Mg2CdZn3S6 (P3m1); DD-RSH-CAM; calculated smallest direct gap 2.389 eV
ordered Ga0.5Al1.5NP (P3m1, #156), biaxially strained by +3% in the (0001) plane; HSE12s; calculated smallest direct gap 0.332 eV
sulphur (Cmme, #67), P = 2 GPa; rev-vdW-DF2; calculated smallest direct gap 0.600 eV
AgCuHgSnS4 (I-4, #82); PBE0; calculated smallest direct gap 1.495 eV